First-principles data

With r2SCAN on r2SCAN+rVV10 geometries, we obtain for a surface O atom (bonded to Si, and to Ga of the adsorbate; 0.9 Å below the adsorbate-free surface's top heavy atom) beside reacted GaMe3 (split into C2H6Ga (on O) and CH3 (on Si)) on dehydrated a-SiO2 (strained, exposed Si sites, 1.4 free OH nm⁻²) (at a coverage of 0.69/nm²) (remark: one small patch, and a learned potential made the glass; the surface is metastable, as it has a lower form; other products may be lower) a Bader charge of O (ground state) of -1.47 e and a Bader charge of O (with the core hole, counting its charge) of -0.84 e.